## Ga2SeTe [R3m, No. 160], ultrathin sheet, 3 layers
revPBE+D3(BJ) results
remark: doubtful
ionization potential: 4.4 eV

## cubic sodium thioantimonate(001) surface, 7.1 Å film
HSE06@PBE results
ionization potential: 7.2 eV

## stishovite (SiO2) [P42/mnm], (001) surface, 6.7 Å film
revPBE results
ionization potential: 6.7 eV
experiment: SiO2 (amorphous): ionisation energy 9.4 eV